Q: What does HSE06 hybrid DFT give for neodymium metaborate (space group C2/c)?
A: The maximum directional lattice thermal conductivity κ_lat at T = 300 K (BTE with HSE06 force constants) is 8.83 W/(m K).

Q: What does r²SCAN's bands fitted to HSE06's (without spin-orbit coupling) give for O3-ScNaO2 (temperature: 300, bands: hse06, carriers: electrons, doping: 19)?
A: The HSE06 bandgap used in the calculation is 5.83 eV.